DFT results

According to HISS, a pair made of Cr in an interstitial position and Au on a lattice site in silicon-I (μ_tot(q = 0) = 3 μB, μ_tot(q = -1) = 4 μB) (remark: such barriers missed their lab check, and real ones can be far lower) has an electron capture barrier from Marcus theory (initial charge state 0) of 0.03 eV.